Simulation summary

MACE-MPA-0 (machine-learned potential) predicts that CaLaO4 in Cm has a wavenumber of the lowest-lying optical phonon at the Brillouin zone centre (negative if imaginary) of 109.4 cm-1.